Computed values

amorphous InGaZnO4 (cooled at 270 K/ps), In atom (with a share of the trapped electrons; neighbours O at 2.12, 2.15, 2.26 and 2.54 Å; nearest metal Zn at 2.72 Å; 1.92 Å from the defect) at an O vacancy (charge 0; the missing O was bonded to 2 In and 1 Zn; nearest metals Zn at 1.7 Å, In at 1.9 Å, In at 2.4 Å, Zn at 2.9 Å and Zn at 3.1 Å) by DFT-r2SCAN (remark: such values missed their lab check, which had only other elements; a learned potential made the glass) => quadrupole coupling C_Q of ¹¹⁵In -345 MHz, field-gradient asymmetry η 0.51
step from cyclo[C(C(C)(CH3))CHCHC(C)CHCH]* and O* (initial state) to cyclo[C(C(C)(CH3))CHCC(C)CHCH]* and OH* (final state) on the Ru(10-11) facet by rev-vdW-DF2 (remark: not checked against measurements) => reaction energy (each species adsorbed separately) 0.65 eV